{"formula": "HfZrTiPd4As4", "sg": "Pm", "xc": "r²SCAN", "average volume per atom [Å³ per atom]": 17.7}
{"formula": "intermetallic ScTiAl6", "sg": "P4/mmm", "xc": "r²SCAN", "average volume per atom [Å³ per atom]": 16.2}
{"formula": "CaFe2Ga2C", "sg": "P4/mmm", "xc": "r²SCAN", "average volume per atom [Å³ per atom]": 14.3}
{"formula": "Rb2Ce2Te5 (rubidium cerium telluride)", "sg": "Cmce", "xc": "r²SCAN+rVV10", "average volume per atom [Å³ per atom]": 36.1}